Computed values

According to r2SCAN meta-GGA, Ba3BeN2S (space group P4/mmm) has a hole effective mass (harmonic mean over directions) of 0.794 m0.

According to r2SCAN meta-GGA, NaBa2AgBr6 (space group R3) (remark: doubtful) has a hole effective mass (harmonic mean over directions) of 2.799 m0.

At the r2SCAN+SOC level, AuRb$_2$I (space group Cmcm) shows a hole effective mass (harmonic mean over directions) of 1.216 m0.

According to MS-PBEl, TlLiCu2Br4 (space group I222) has a hole effective mass (harmonic mean over directions) of 1.882 m0.